RPBE run on Rh (Fm-3m), in shear on (001) along [100], other stresses relaxed (remark: not checked against measurements) finished: engineering shear strain at the peak stress = 14 %
r²SCAN run on NiSi (No. 62), MnP-type, b < a < c, (001)[010] shear, all other stress components relaxed (remark: not checked against measurements; not well converged with the k-mesh, so an early peak may not be real) finished: engineering shear strain at the peak stress = 9.9 %
GGA-PBEsol run on MgO (No. 225), (111)[-1-12] shear loading, all other σ_ij = 0 (remark: not checked against measurements; in r2SCAN an instability sets in before the peak) finished: engineering shear strain at the peak stress = 28 %
r²SCAN run on Ta (No. 229), (110)[1-10] shear loading, all other σ_ij = 0 (remark: not checked against measurements; the functionals may not fail in the same way) finished: engineering shear strain at the peak stress = 10.5 %
r²SCAN run on W (Im-3m), in shear on (110) along [001], other stresses relaxed (remark: not checked against measurements) finished: engineering shear strain at the peak stress = 31.5 %
r²SCAN run on ZrB₂ (No. 191), AlB₂ prototype, fully relaxed shear in the (10-10)[0001] slip system (remark: not checked against measurements; the crystal gives way abruptly) finished: engineering shear strain at the peak stress = 27.1 %